DFT results

DFT (r2SCAN) predicts that MnFe2Co in #139 (remark: doubtful: it relaxed to a cell whose proportions differ from the given one's by over 8%) has a near-Fermi-level density of states (DOS, window half-width ≈ 0.2 eV) of 0.706 states/eV per atom, a mean Fermi speed of 4.047 10⁵ m/s, a spin polarization P close to the Fermi level of -53.58 %, an elastic stiffness constant C11 of 98.73 GPa, an elastic stiffness constant C12 of 242.8 GPa and an elastic stiffness constant C13 of 95.22 GPa.
DFT (r2SCAN) gives half-Heusler HfRhAs in #216 (remark: without LO-TO splitting) a highest optical phonon frequency at Γ of 211 cm-1.